Calculated properties

Crystal  System  Theory  Remark  Result
GeO₂(110) (rutile, initially clean) following 1:2 O-to-F exchange of 3.7 O/nm²  1.07 nm² cell  r2SCAN+rVV10  sensitive to the slab's thickness  mean net atomic charge (Bader) of added F with 1 Ge neighbours -0.71 e; d_F-Ge (avg.), added F bound to 1 Ge 1.727 Å
Cu₂O(111) (initially clean) + 4.8 HCl(ads) per nm²  1.24 nm² cell  r2SCAN+rVV10  a rebuilt layer, which a real surface needn't reach  mean net atomic charge (Bader) of added H with 1 O neighbours 0.63 e; d_H-O (avg.), added H bound to 1 O 0.998 Å
initially unpassivated, dimerized diamond (100) in the symmetric (2×1) structure, after adsorbing 11.9 chlorine atoms per nm²  1.01 nm² cell  r2SCAN+rVV10  r2SCAN+rVV10's magnetism here may be an artefact  mean net atomic charge (Bader) of added Cl with 1 C neighbours -0.19 e; d_Cl-C (avg.), added Cl bound to 1 C 1.762 Å
tetragonal SrTiO₃(001) surface with SrO termination, bare to begin with, plus 14.9 adsorbed HCl per nm²  1.21 nm² cell  r2SCAN+rVV10  a lower structure may exist; a rebuilt layer, which a real surface needn't reach  Bader charge averaged over added chlorine atoms that each bind 3 Sr and sit over 0.6 Å below one or more of those -0.79 e; mean bond length d_Cl–Sr of an added Cl atom bound to 3 Sr with at least one of them over 0.6 Å higher than itself 3.021 Å
F adsorbed on clean Ag(111), coverage 3.5 nm⁻²  0.86 nm² cell  r2SCAN+rVV10  -  Bader charge averaged over added fluorine atoms that occupy fcc hollow sites and bind 3 Ag each -0.71 e; avg. F-Ag bond length (fcc hollow, added F bonded to 3 Ag) 2.284 Å
initially clean Si(111)-(2×2) adatom–rest-atom surface after adsorption of 7.8 Br atoms per nm²  1.53 nm² cell  r2SCAN+rVV10  a rebuilt layer, which a real surface needn't reach  mean net atomic charge (Bader) of added Br with 1 Si neighbours -0.67 e; d_Br-Si (avg.), added Br bound to 1 Si 2.226 Å